Simulation summary

When the gas-phase reaction Al(C2H5)2(dmap) → Al(CH3NCH2CH(CH3)O)(C2H5)2 + CH3 (dmap: 1-dimethylamino-2-propoxide) is calculated with optB88-vdW//PBE0-D3(BJ) (remark: not checked against measurements), the heat of reaction, ΔH, at 298 K is 287.8 kJ mol⁻¹.